Within r²SCAN, CuRh4Mg3 [Pmmm] is found to have an E_form of -0.3 eV/atom.

Within r²SCAN, Ni3Zr2 [Fdd2] is found to have an E_form of -0.4 eV/atom.

Within r²SCAN, LaPtCuAl5 [Imm2] is found to have an E_form of -0.7 eV/atom.

Rb2CaHgF6 [Fm-3m] was studied in r²SCAN, where its E_form equals -2.9 eV/atom.

cerium tetraboride [P4/mbm] was studied in r²SCAN, where its E_form equals -0.7 eV/atom.

NH4Fe(HPO3)2 [P63mc] was studied in r2SCAN+U+rVV10, where its E_form equals -1.4 eV/atom.

Within r²SCAN, Ag4Zn5Ga2 [C2/m] is found to have an E_form of 0.0 eV/atom.

Within r²SCAN, InZnPtNi [F-43m] is found to have an E_form of -0.3 eV/atom.

Within r²SCAN, FeLu2C4 [Ibam] is found to have an E_form of -0.3 eV/atom.

Ir3Rh3Co2 [Immm] was studied in r²SCAN, where its E_form equals 0.0 eV/atom.

Within r²SCAN, SnAu6Cu [P4/mmm] is found to have an E_form of 0.0 eV/atom.

Within r²SCAN, Pd3Mg2P2 [C2/m] is found to have an E_form of -0.6 eV/atom.

CaZn2(OH)6·2H2O [P21/c] was studied in r²SCAN, where its E_form equals -1.4 eV/atom.

Co2Fe2Y [I4/mmm] was studied in r²SCAN, where its E_form equals 0.0 eV/atom.

Within r²SCAN, AgNi3La2Si4 [P-4m2] is found to have an E_form of -0.7 eV/atom.

AgYFr2F6 [Fm-3m] was studied in r²SCAN, where its E_form equals -3.2 eV/atom.

Within r²SCAN, Al2Ag2Sc3 [Cmmm] is found to have an E_form of -0.3 eV/atom.

NiErB4 [I4/mmm] was studied in r²SCAN, where its E_form equals -0.6 eV/atom.

Within r²SCAN, MnAg2S3 [Cc] is found to have an E_form of -0.4 eV/atom.

In3Tl2KBr6 [C2/m] was studied in r2SCAN+rVV10, where its E_form equals -1.0 eV/atom.

Mn2NiSe5 [Cmcm] was studied in r2SCAN+rVV10, where its E_form equals -0.5 eV/atom.

Bi2TlLiCs2 [Ibam] was studied in r2SCAN+rVV10, where its E_form equals -0.5 eV/atom.

Within r²SCAN, Ir3Co4 [Immm] is found to have an E_form of 0.1 eV/atom.

Within r²SCAN, Al5Cu6Ca [Fddd] is found to have an E_form of -0.3 eV/atom.